crystal & symmetry & system & method & remark & result \\
\hline
SrAlGeH & No. 156 & (10-10) biaxial strain, ε = -1% & r2SCAN & - & directionally averaged hole effective mass (harmonic mean) 2.264 m_0; energy relative to the unstrained structure 1.498 meV atom⁻¹; avg. in-plane stress (+ = tension) -1.169 GPa \\
kesterite Cu2CdSnSe4 & I-4 & - & HSE06 & - & E$_f$ -0.50 eV/atom \\
SrNiSO$_6$ & No. 149 & - & HSE06 & - & volume per atom 11.3 Å^3/atom \\
SO$_2$ & No. 43 & - & PBEsol & doubtful & directionally averaged hole effective mass (harmonic mean) 3.566 m_0 \\
GeSiC & No. 119 & (001) biaxial strain, ε = +1.5% & HSE06 & doubtful & theoretical band gap 0.33 eV \\
Zr4GaSi & I422 & at 1.5 GPa & r2SCAN & - & theoretical band gap 0.00 eV \\
Y$_2$AuAg$_3$ & No. 99 & - & r2SCAN & - & volume per atom 21.1 Å^3/atom \\
Cs4Ag2AsP & Amm2 & - & MACE-MPA-0+D3(BJ) (machine-learned potential) & - & bulk elastic modulus 21 GPa \\